Calculated properties

Calculations on CuMg2 (Fddd, No. 70) with DFT-r2SCAN yield a per-axis rms displacement of Mg atoms from equilibrium at 0 K of 0.061 angstrom and a per-axis rms displacement of Cu atoms from equilibrium at 0 K of 0.047 angstrom.

With r²SCAN+U, we obtain for Mo3Ca2O8 (P-1, No. 2) (600 K) a third- to second-order force ratio F3/F2 in percent at classical thermal displacements of 23, a percent of heat-carrying phonon scattering due to four-phonon processes of 7 and a percentage contribution of tunneling to thermal conductivity of 13.

With r²SCAN+rVV10, we obtain for Be2(AsO4)(OH)·2H2O (P21/c, No. 14) a root-mean-square displacement of beryllium atoms along a at 298 K of 0.105 angstrom, a b-axis RMS displacement of Be at 298 K of 0.098 angstrom, a square root of the c-axis mean-square displacement (MSD) of Be at 298 K of 0.104 angstrom, a root-mean-square displacement of hydrogen atoms along a at 298 K of 0.181 angstrom, a b-axis RMS displacement of H at 298 K of 0.164 angstrom and a square root of the c-axis mean-square displacement (MSD) of H at 298 K of 0.166 angstrom.

Calculations on AlIn4CuSe8 (P-42m, No. 111) with r²SCAN+rVV10 yield a specific heat at constant volume at 298 K of 0.280 J/g·K.

With r²SCAN+rVV10, we obtain for 1T-VSe2 a μ0M of 0.20 T and a spin polarisation P(EF) of 83 %.

Calculations on electrons in CuAlCOCl4 (P-1) with HSE06+SOC (remark: The electrons are so heavy that they may hop rather than move in bands, which the calculation assumes) yield a thermopower at 300 K for a doping level of 1e+18 cm⁻³ of -766 μV/K, a thermopower at 300 K for a doping level of 1e+19 cm⁻³ of -567 μV/K, a thermopower at 300 K for a doping level of 1e+20 cm⁻³ of -369 μV/K and a thermopower at 300 K for a doping level of 1e+21 cm⁻³ of -173 μV/K.

Calculations on ZnSr2Si2O7 (P-421m, No. 113) with DFT-r2SCAN yield a centre of the most intense infrared absorption band of 900 1/cm, an intensity of the strongest IR band of 1481 km/mol, a sum of IR intensities of 6827 km/mol and a highest infrared-active longitudinal optical mode frequency of 1072 1/cm.

Calculations on free holes in Ba8As5F (I-4, No. 82) with r²SCAN+SOC (remark: The undoped crystal's own electrons and holes change the coefficient by 10 μV/K or more up to 10¹⁸ per cm³ at 900 K, and the second set's often at heavier doping and lower temperature too. Those values hang on the gap, and on giving electrons and holes the same relaxation time. r2SCAN usually makes a gap too narrow. HSE06 gives these bands a gap of 1.40 eV) yield a maximum power factor divided by relaxation time at 300 K of 6.1 ×10¹⁰ W/(m K² s), a maximum power factor divided by relaxation time at 600 K of 12 ×10¹⁰ W/(m K² s) and a maximum power factor divided by relaxation time at 900 K of 14 ×10¹⁰ W/(m K² s).